Calculated properties

compound  space group  system  functional  remark  result
mercury cadmium zinc sulfide Hg2CdZnS4  I-42m  -  HSE06  -  calculated energy band gap 1.40 eV
Zn4Te3Se  Pmm2  (010) facet  r2SCAN+rVV10  -  CBM depth below vacuum (semi-local functional) 3.72 eV; semilocal ionization energy 5.33 eV
cadmium zinc telluride Cd7ZnTe8  F-43m  -  r2SCAN+rVV10  -  enthalpy of formation -0.51 eV atom⁻¹
Hg2TeS  Pna21  (110) facet  r2SCAN+rVV10  -  surface energy σ 0.26 J m-2
Mg-Pd-Ga compound Mg4PdGa  I422  (110) facet  RPBE  -  E_ads(Cl) from RPBE -1.826 eV
vanadium indium nitride V2InN  P63/mmc  neutral In vacancy  r2SCAN  -  change in total supercell magnetisation on introducing a vacancy 0.00 μ_B
titanium tantalum selenide TiTa2Se4  C2/m  -  PBEsol  the magnetic order is undecided  total magnetic moment per atom 0.00 μ_B/atom
α-bismuth orthoarsenate  -  -  r2SCAN  -  lowest antisite pair formation energy 5.20 eV